According to r2SCAN meta-GGA, triclinic HfNa2Si2O7 (space group P-1) (T = 300 K) has a frequency below which heat is carried in 100 nm grains (50%) of 65 cm-1 and a frequency below which heat is carried in 100 nm grains (90%) of 388 cm-1.